First-principles data

Compound	Functional	Formation energy from the elements [eV per atom]	expt.
α-Li2IrO3	r2SCAN, corrected for spin-orbit coupling	-1.56	-
orthorhombic CaH2	rev-vdW-DF2	-0.65	formation enthalpy -186.2 kJ/mol (298 K)